{"formula": "Ti at the Σ5 (001) twist grain boundary in fcc Al", "case": "solute concentration at the boundary of 1 atom/0.80 nm²", "xc": "RPBE", "remark": "the same calculation in r2SCAN missed its lab check; may depend on the cell's size", "ΔE_seg for the most stable segregation site, bulk Al substitutional reference (negative = attractive) [eV]": -0.22}